Calculated properties

Q: What does HSE06@PBE give for HfZrO4 (Pc) (+1% biaxial strain in the (001) plane, other dimensions held)?
A: The theoretical min. direct gap is 6.193 eV.

Task: estimate the DFT-LDA result for Cd2In2O5 (No. 164) (under 4 GPa).
Answer: theoretical min. direct gap 0.474 eV